Computed values

We ran r²SCAN on SrTi8NbGa26AlO5 (I4mm) and found that its E_f is -0.87 eV atom⁻¹.